We ran r2SCAN+D3(BJ)-ATM+SOC on trigonal In6P3AsSb2 (space group P3m1) and found that its mean atomic volume is 28.8 Å³/atom.
We ran HSE06 on LaZnPO (space group R-3m) and found that its mean atomic volume is 18.5 Å³/atom.
When Cs2PbF6 (space group P-3m1) (at 3 GPa) is calculated with vdW-DF3-opt2, the mean atomic volume is 17.9 Å³/atom.
When rhombohedral SiGe (space group R3) (at 7.5 GPa) is calculated with MACE-MPA-0 (machine-learned potential), the mean atomic volume is 18.3 Å³/atom.
We ran HSE06 on Ge5SnS5Te (space group P3m1) (remark: doubtful: it relaxed to a cell whose proportions differ from the given one's by over 8%) and found that its mean atomic volume is 25.5 Å³/atom.
When MnCoNiMg (space group F-43m) is calculated with WC, the mean atomic volume is 12.1 Å³/atom.
We ran PBEsol on triclinic Ga6N2P2BiSb (space group P1) and found that its mean atomic volume is 19.2 Å³/atom.
When In4P3As (space group P3m1) (+2.4% uniaxial strain along [0001]) is calculated with PBEsol, the mean atomic volume is 26.4 Å³/atom.